Calculated properties

According to DFT-r2SCAN, Se substituting for Cl in FrCdCl3 (P63/mmc) (1 in 18) has a total spin moment per cell of 0.999 μB and a largest single-site spin moment (m_max) of 0.532 μB.

According to DFT-r2SCAN, a Co dopant on a Ru site (CoRu) in monoclinic OsRuP4 (#10) (substitution level 1/8) has a total spin moment per cell of 1 μB and a largest single-site spin moment (m_max) of 0.791 μB.

According to rVV10, a Cd dopant on an Ag site (CdAg) in rhombohedral CaAgSeCl (#166) (substitution level 1/8) (remark: doubtful: the moment doesn't fit the electron count, so bands are partly filled on this k-mesh) has a total spin moment per cell of 0.556 μB and a largest single-site spin moment (m_max) of 0.087 μB.

At the DFT-PBEsol level, a neutral Cl-site vacancy (v(Cl)) in trigonal CsCrVCl6 (#149) (27 atoms per supercell) shows a total spin moment per cell of 19 μB and a largest single-site spin moment (m_max) of 3.398 μB.

At the vdW-DF2 level, a neutral Bi-site vacancy (VBi) in triclinic BiGaO3 (#2) (30 atoms per supercell) shows a total spin moment per cell of 3 μB and a largest single-site spin moment (m_max) of 0.627 μB.

At the TM level, a neutral Ga-on-As antisite (site 2 of 2) in Ga3Al3P4As2 (Cm) (36-atom cell) (remark: doubtful: the moment doesn't fit the electron count, so bands are partly filled on this k-mesh) shows a total spin moment per cell of 0.882 μB and a largest single-site spin moment (m_max) of 0.161 μB.

At the mBJ level, a P dopant on an O site (PO) (site 4 of 4) in triclinic KSO4 (#2) (substitution level 1/16) shows a total spin moment per cell of 1 μB and a largest single-site spin moment (m_max) of 0.408 μB.

According to HSEsol, a Nb dopant on a U site (NbU) in cubic Ba2UCoO6 (#225) (substitution level 1/4) has a total spin moment per cell of 13 μB and a largest single-site spin moment (m_max) of 2.880 μB.

At the PBEsol+D3 level, a neutral Ga-on-As antisite (GaAs) (next to 4 Ga) in monoclinic In3Ga4P5As2 (#8) (42 atoms per supercell) (remark: doubtful: the moment doesn't fit the electron count, so bands are partly filled on this k-mesh) shows a total spin moment per cell of 1.08 μB and a largest single-site spin moment (m_max) of 0.094 μB.

At the DFT-PBEsol level, an Y dopant on a Mg site (YMg) in pyrite-type MgO2 (substitution level 1/16) shows a total spin moment per cell of 1 μB and a largest single-site spin moment (m_max) of 0.068 μB.

At the PBEsol+SOC level, a Mn dopant on a Si site (MnSi) in chalcopyrite ZnSiAs2 (substitution level 1/10) shows a total spin moment per cell of 3.011 μB, a largest single-site spin moment (m_max) of 3.318 μB and a largest magnitude of the atomic orbital moment μL of 0.025 μB.

At the TASK level, an As dopant on a S site (AsS) (site 1 of 2) in monoclinic Cu2Ga2S3Te (#5) (substitution level 1/12) (remark: doubtful) shows a total spin moment per cell of 0.325 μB and a largest single-site spin moment (m_max) of 0.055 μB.